Calculations on Ca2Cu2Ge2C (C2/m) with HSE06 yield a calculated bandgap energy of 0.00 eV.
With SCAN+rVV10, we obtain for rhombohedral GaScN2 (#166) (+1.6% uniaxial deformation along [11-20]) a calculated bandgap energy of 1.83 eV.